First-principles data

| Compound | Space group | Theory | Result |
|---|---|---|---|
| trigonal La2RhPd3Sn2 | P3m1, #156 | r2SCAN | states at the Fermi level per eV per atom of its element (La 5d) 0.60; states at the Fermi level per eV per atom of its element (La 4f) 0.077; states at the Fermi level per eV per atom of its element (Rh 4d) 0.51; states at the Fermi level per eV per atom of its element (Pd 4d) 0.27; states at the Fermi level per eV per atom of its element (Sn 5s) 0.028; states at the Fermi level per eV per atom of its element (Sn 5p) 0.81 |
| orthorhombic Ba3Ga2Sn2 | Immm, #71 | r2SCAN | elastic constant (C11) 76.4 GPa; elastic constant (C12) 15.6 GPa; elastic constant (C13) 17.3 GPa; elastic constant (C22) 62.6 GPa; elastic constant (C23) 18.8 GPa; elastic constant (C33) 61.9 GPa |